First-principles data

crystal; system; functional; remark; result
amorphous InGaZnO₄ with a low mass density of 4.75 g cm⁻³; O atom (bonded to 2 In and 1 Zn at 1.96 to 2.08 Å), defect-free, quenched sample 5; HSE06 on r2SCAN geometries; "such values missed their lab check; a learned potential made the glass"; C_Q(¹⁷O) 4.48 MHz
amorphous InGaZnO_x (In/Ga/Zn molar ratio 1/3/6); "O atom (bonded to 1 Ga and 3 Zn; 2.88 Å from the defect) at an O vacancy holding one H (charge +1; as H on metal; the missing O was bonded to 1 Ga and 3 Zn; nearest metals Zn at 1.8 Å, Zn at 1.9 Å, Zn at 2.3 Å, Ga at 2.8 Å and Zn at 3.3 Å)"; r2SCAN meta-GGA; "such values missed their lab check; a learned potential made the glass"; "C_Q(¹⁷O) 3.15 MHz; quadrupole asymmetry parameter η 0.38"